Q: What does TASK give for a neutral P vacancy (site 1 of 3) in Ga8P3As5 in Cm (32-atom cell) (remark: doubtful)?
A: The M_tot per cell is 0.333 μB and the maximum atom-resolved spin moment is 0.088 μB.